DFT results

DFT-r2SCAN gives beta-tungsten monoboride (Cmcm, orthorhombic) (+1.6% uniaxial deformation along [010], cell otherwise fixed) a mean density of states in a window of roughly ±0.2 eV centred on EF of 0.393 states/eV per atom, a mean magnitude of the group velocity on the Fermi surface of 6.714 10⁵ m/s, an energy relative to the unstrained structure of 4.505 meV atom⁻¹ and a stress along the uniaxial loading direction (positive for tension) of 8.244 GPa.
DFT-r2SCAN predicts that MnFeCo₂Ni (Fmm2, orthorhombic) (under biaxial strain of +2.4% in the (001) plane, other dimensions fixed) has a mean density of states in a window of roughly ±0.2 eV centred on EF of 0.764 states/eV per atom, a near-EF spin polarization of -54.42 % and a max. atomic spin moment ms of 3.096 Bohr magnetons.
DFT-PBEsol gives bismuth-IV (uniaxially strained by +4.5% along [001]) (remark: doubtful) a mean density of states in a window of roughly ±0.2 eV centred on EF of 0.604 states/eV per atom and an energy relative to the unstrained structure of 9.781 meV atom⁻¹.
DFT-HSE06 predicts that RuGe₂ (P4/mmm, tetragonal) has a mean density of states in a window of roughly ±0.2 eV centred on EF of 0.155 states/eV per atom and a mean magnitude of the group velocity on the Fermi surface of 3.874 10⁵ m/s.
WC gives Au₂AgSn₄ (R3̄m, rhombohedral) a mean density of states in a window of roughly ±0.2 eV centred on EF of 0.414 states/eV per atom.
DFT-PBEsol gives NiAgCuAl (Pmmm, orthorhombic) (+1% (001) biaxial strain) a mean density of states in a window of roughly ±0.2 eV centred on EF of 0.429 states/eV per atom, a mean magnitude of the group velocity on the Fermi surface of 5.841 10⁵ m/s, an energy relative to the unstrained structure of 1.597 meV atom⁻¹ and an average in-plane stress (σxx + σyy)/2 (tensile > 0) of 1.996 GPa.
DFT-r2SCAN predicts that Ca2ScAg4Ge3 (P-4m2) has a mean density of states in a window of roughly ±0.2 eV centred on EF of 0.402 states/eV per atom, an arithmetic mean of the Voigt and Reuss shear moduli of 25.60 GPa, a Young's modulus E in the Hill approximation of 68.51 GPa, an elastic tensor component C11 of 91.71 GPa, an elastic tensor component C12 of 62.46 GPa and an elastic tensor component C13 of 53.90 GPa.
r²SCAN+rVV10 gives Ti2Sn (P63/mmc) (-3% uniaxial strain along [11-20]) a mean density of states in a window of roughly ±0.2 eV centred on EF of 0.500 states/eV per atom, an energy relative to the unstrained structure of 9.291 meV atom⁻¹ and a stress along the uniaxial loading direction (positive for tension) of -5.419 GPa.
DFT-HSE06 predicts that Ni₂AuIn₂ (P3m1, trigonal) (4 GPa) has a mean density of states in a window of roughly ±0.2 eV centred on EF of 0.344 states/eV per atom.
AM05 predicts that NbMo (Imm2, orthorhombic) has a mean density of states in a window of roughly ±0.2 eV centred on EF of 0.633 states/eV per atom.
DFT-HSE06 predicts that Sc₆MgZnO₂ (Fm3̄m, cubic) has a mean density of states in a window of roughly ±0.2 eV centred on EF of 0.411 states/eV per atom.
DFT (LDA) gives V2P (I4/mcm) a mean density of states in a window of roughly ±0.2 eV centred on EF of 1.006 states/eV per atom.
SCAN gives PbHgSe2 (Amm2) (at 1 GPa) a mean density of states in a window of roughly ±0.2 eV centred on EF of 0.301 states/eV per atom and a mean magnitude of the group velocity on the Fermi surface of 4.273 10⁵ m/s.
DFT-r2SCAN gives CeFeGa₂ (Cmcm, orthorhombic) a mean density of states in a window of roughly ±0.2 eV centred on EF of 1.050 states/eV per atom.
DFT-PBEsol gives SrCoS2 (P4/nmm) a mean density of states in a window of roughly ±0.2 eV centred on EF of 0.626 states/eV per atom.
DFT-r2SCAN gives TaSiGe (P3₁12, trigonal) (-2.4% uniaxial deformation along [0001], cell otherwise fixed) a mean density of states in a window of roughly ±0.2 eV centred on EF of 0.307 states/eV per atom, an energy relative to the unstrained structure of 13.48 meV atom⁻¹ and a stress along the uniaxial loading direction (positive for tension) of -12.34 GPa.
TPSS gives Pb₂Se₃ (R3̄c, rhombohedral) a mean density of states in a window of roughly ±0.2 eV centred on EF of 0.843 states/eV per atom.
DFT (LDA) predicts that PdPt₂NiGe₂ (P3m1, trigonal) (+3% uniaxial deformation along [11̄00], cell otherwise fixed) has a mean density of states in a window of roughly ±0.2 eV centred on EF of 0.406 states/eV per atom.
optB88-vdW gives Sr₃In₂SnGe (Imm2, orthorhombic) a mean density of states in a window of roughly ±0.2 eV centred on EF of 0.287 states/eV per atom.
DFT-PBEsol predicts that MgYCu₂ (P6₃/mmc, hexagonal) (5 GPa) has a mean density of states in a window of roughly ±0.2 eV centred on EF of 0.726 states/eV per atom.
OFR2 predicts that Fe2Pd5Ni2Si (P4/mmm) has a mean density of states in a window of roughly ±0.2 eV centred on EF of 0.987 states/eV per atom, a near-EF spin polarization of -66.47 % and a max. atomic spin moment ms of 3.021 Bohr magnetons.
DFT-r2SCAN predicts that Ta₄P₅ (I4/m, tetragonal) has a mean density of states in a window of roughly ±0.2 eV centred on EF of 0.442 states/eV per atom.
LAK gives Co₇Sn (Fm3̄m, cubic) (+2.4% uniaxial deformation along [110], cell otherwise fixed) a mean density of states in a window of roughly ±0.2 eV centred on EF of 0.757 states/eV per atom, a near-EF spin polarization of -62.31 % and a max. atomic spin moment ms of 1.993 Bohr magnetons.
DFT-PBEsol gives UPt₂Ge₂ (P4/nmm, tetragonal) a mean density of states in a window of roughly ±0.2 eV centred on EF of 1.889 states/eV per atom, a near-EF spin polarization of 72.67 % and a max. atomic spin moment ms of 2.079 Bohr magnetons.
DFT-PBEsol predicts that Hf₃Mn₄Al (R3̄m, rhombohedral) has a mean density of states in a window of roughly ±0.2 eV centred on EF of 0.968 states/eV per atom, a near-EF spin polarization of -73.81 %, an arithmetic mean of the Voigt and Reuss shear moduli of 71.58 GPa, a Young's modulus E in the Hill approximation of 187.5 GPa, an elastic tensor component C11 of 256.7 GPa and an elastic tensor component C12 of 117.0 GPa.
DFT-HSE06 gives CeSc₂In₃ (P4/mmm, tetragonal) a mean density of states in a window of roughly ±0.2 eV centred on EF of 0.833 states/eV per atom.
DFT-r2SCAN gives Bi₂RuAlO₆ (R3̄, rhombohedral) (under biaxial strain of +1.5% in the (0001) plane, other dimensions fixed) a mean density of states in a window of roughly ±0.2 eV centred on EF of 0.429 states/eV per atom, a near-EF spin polarization of -99.97 %, a max. atomic spin moment ms of 0.761 Bohr magnetons, an energy relative to the unstrained structure of 6.760 meV atom⁻¹ and an average in-plane stress (σxx + σyy)/2 (tensile > 0) of 6.371 GPa.
DFT-PBEsol gives IrGe (P6₃/mmc, hexagonal) a mean density of states in a window of roughly ±0.2 eV centred on EF of 0.359 states/eV per atom, a mean magnitude of the group velocity on the Fermi surface of 8.349 10⁵ m/s and an energy difference ΔE with respect to the Pnma phase of 66.87 meV atom⁻¹.
OFR2 gives NiAg₂CuIn₂ (P3m1, trigonal) (-4.5% (0001) biaxial strain) a mean density of states in a window of roughly ±0.2 eV centred on EF of 0.314 states/eV per atom.
vdW-DF predicts that BaYCrNiO5 (P4mm) has a mean density of states in a window of roughly ±0.2 eV centred on EF of 0.510 states/eV per atom, a near-EF spin polarization of 66.83 % and a max. atomic spin moment ms of 2.489 Bohr magnetons.
DFT (LDA) predicts that CrPTe₃ (C2/m, monoclinic) (-1% (001) biaxial strain) has a mean density of states in a window of roughly ±0.2 eV centred on EF of 0.327 states/eV per atom, a near-EF spin polarization of 7.26 % and a max. atomic spin moment ms of 3.249 Bohr magnetons.
DFT-HSE06 gives HfMn2As2 (I4/mmm) (+1% biaxial strain in the (110) plane, other dimensions held) a mean density of states in a window of roughly ±0.2 eV centred on EF of 0.454 states/eV per atom, an energy relative to the unstrained structure of 3.876 meV atom⁻¹ and an average in-plane stress (σxx + σyy)/2 (tensile > 0) of 4.101 GPa.